Calculated properties

rev-vdW-DF2 gives dissociation of adsorbed Al(N(CH3)2)(cyclopentadienyl) into adsorbed Al(cyclopentadienyl) and adsorbed N(CH3)2 on the Al-terminated (100) surface of NiAl (remark: this method missed its lab check; an adsorbate's ring lies on the surface, and has nearly left its metal) a reaction barrier measured from the adsorbed reactant of 1.08 eV.

rev-vdW-DF2 predicts that the surface reaction HCOOH_ads → CHOH_ads + O_ads on Mo(110) with 2.7 × 10¹⁴ cm⁻² of preadsorbed N(CH3)2 (1.12 nm² surface supercell) (remark: this method missed its lab check on clean surfaces' barriers; the barrier may be too high, as the path starts above the reactants' lowest state) has a reaction barrier measured from the adsorbed reactant of 0.34 eV, a reverse activation barrier from the separately adsorbed products of 1.66 eV and a ΔEa,app (covered − clean), with gas-phase reference states of 0.09 eV.

optB88-vdW//rev-vdW-DF2 predicts that CH3CH(CH3)NCHCH3(ads) → CH3CH(CH3)NCCH3(ads) + H(ads) on Al/Cu-terminated η2-CuAl(001) in the b < c < a axis setting (remark: the same calculation in rev-vdW-DF2 missed its lab check) has a reaction barrier measured from the adsorbed reactant of 0.44 eV and a TS energy vs. gas-phase reactant of -1.49 eV.

rev-vdW-DF2 predicts that the reaction COOH* → CO2* + H* on Ru(10-15) precovered with 8.9 CO per nm² (1.35 nm² cell) (remark: this method missed its lab check on clean surfaces' barriers; the layer rearranges into a higher form than its reference, and a lower one may exist; the search may have missed a lower arrangement of the layer) has a reaction barrier measured from the adsorbed reactant of 0.90 eV, a reverse activation barrier from the separately adsorbed products of 1.07 eV and a ΔEa,app (covered − clean), with gas-phase reference states of 0.74 eV.

optB88-vdW//rev-vdW-DF2 predicts that the reaction CHC* → CH* + C* on Mo/Si-terminated tetragonal MoSi2(110) (remark: the same calculation in rev-vdW-DF2 missed its lab check) has a reaction barrier measured from the adsorbed reactant of 1.14 eV.

r²SCAN+rVV10//rev-vdW-DF2 predicts that the reaction Co(Cp)* → Co(cyclo[CCHCHCHCH])* + H* on Co/Si-terminated CoSi2(110) (remark: the same calculation in rev-vdW-DF2 missed its lab check) has a reaction barrier measured from the adsorbed reactant of 1.04 eV.

r²SCAN+rVV10//rev-vdW-DF2 predicts that the reaction Al(dmap)(CH3)* → Al(dmap)* + CH3* on Al-terminated Ni2Al3(10-11) (dmap: 1-dimethylamino-2-propoxide) (remark: the same calculation in rev-vdW-DF2 missed its lab check) has a reaction barrier measured from the adsorbed reactant of 0.67 eV.

r²SCAN+rVV10//rev-vdW-DF2 predicts that Si2H6* → SiH3SiH2* + H* on Rh(111) precovered with 11.9 F/nm² (1.01 nm² surface supercell) (remark: the same calculation in rev-vdW-DF2 missed its lab check on clean surfaces' barriers; an adsorbed state may be short-lived; it may split as it lands; the saddle has no imaginary mode on a rigid slab; the slab's lower magnetic state isn't used; a reactant or product has no intact minimum) has a reaction barrier measured from the adsorbed reactant of 0.14 eV.

r²SCAN+rVV10//rev-vdW-DF2 gives the SiH2I2* → SiHI2* + H* step on Ni/Si-terminated NiSi(111) carrying 0.6 preadsorbed 1,4-diisopropyl-1,4-diazabutadiene (iPr-dad) ligands per nm² (1.54 nm² cell, iPr-dad: 1,4-diisopropyl-1,4-diazabutadiene) (remark: the same calculation in rev-vdW-DF2 missed its lab check on clean surfaces' barriers; an adsorbed state may be short-lived; a lower path, on which other bonds change too, may exist; further bonds break past the saddle) a reaction barrier measured from the adsorbed reactant of 1.37 eV.

optB88-vdW//rev-vdW-DF2 gives the reaction SiCl4* → SiCl3* + Cl* on Co/Si-terminated CoSi(100) precovered with 6.8 Cl per nm² (1.17 nm² cell) (remark: the same calculation in rev-vdW-DF2 missed its lab check on clean surfaces' barriers; the surface itself rearranges; the layer rearranges into a higher form than its reference, and a lower one may exist; DFT didn't follow the whole path) a reaction barrier measured from the adsorbed reactant of 1.86 eV and a TS energy vs. gas-phase reactant of 1.34 eV.

RPBE//rev-vdW-DF2 gives the reaction Ti(N(CH3)2)2Cl2* → Ti(N(CH3)2)Cl2* + N(CH3)2* on Si-terminated C54-TiSi2(111) precovered with 13.9 H per nm² (1.36 nm² surface supercell) (remark: the surface itself rearranges; the layer rearranges into a higher form than its reference, and a lower one may exist; may include a further rebuilding of the surface; getting through the layer probably has a higher barrier; the reactant is unbound in this method, so this means little) a reaction barrier measured from the adsorbed reactant of 1.52 eV.

optB88-vdW//rev-vdW-DF2 predicts that CH2C(O)CHC(O)O* dissociation to CH2C(O)CHCO* + O* at the (111) surface of platinum (remark: the same calculation in rev-vdW-DF2 missed its lab check) has a reaction barrier measured from the adsorbed reactant of 1.28 eV.

r²SCAN+rVV10//rev-vdW-DF2 gives the reaction SiHCl3* → SiHCl2* + Cl* on Ru/Si-terminated CsCl-type RuSi(110) precovered with 14.4 Si per nm² (0.97 nm² cell) (remark: the same calculation in rev-vdW-DF2 missed its lab check on clean surfaces' barriers; the surface itself rearranges) a reaction barrier measured from the adsorbed reactant of 0.95 eV, a reverse activation barrier from the separately adsorbed products of 1.36 eV and a TS energy vs. gas-phase reactant of 0.52 eV.

optB88-vdW//rev-vdW-DF2 gives the reaction HfCp2* → Hf(Cp)* + (Cp)* on Hf/N-terminated HfN(100) (remark: the same calculation in rev-vdW-DF2 missed its lab check; DFT didn't follow the whole path) a reaction barrier measured from the adsorbed reactant of 1.02 eV.

RPBE//rev-vdW-DF2 predicts that the reaction Mo(NH)I3* → MoNI3* + H* on Mo/N-terminated β-Mo2N(001) (remark: the program warned about an electronic state; further bonds break past the saddle) has a reaction barrier measured from the adsorbed reactant of 1.02 eV.

rev-vdW-DF2 gives the CH3NC(CH3)NCH2* → CH3NC(CH3)N* + CH2* step on the ScSi(010) slab with Sc and Si in its terminating layer (bulk axis order c < a < b) (remark: this method missed its lab check) a reaction barrier measured from the adsorbed reactant of 1.30 eV and a TS energy vs. gas-phase reactant of -2.01 eV.